DFT results

Compound & System & Method & Nearest-neighbour C_ads–Si_surf distance [Å] & Nearest-neighbour C_ads–Nb_surf distance [Å] & Nearest-neighbour H_ads–Nb_surf distance [Å] & Longest carbon-hydrogen bond length in the adsorbate [Å] \\
\hline
CH3 adsorbed on Si-terminated NbSi2(10-12) precovered with 3.9 N(CH3)2 per nm² & 1.53 nm² cell & rev-vdW-DF2 & 1.94 & 2.71 & 2.18 & 1.13 \\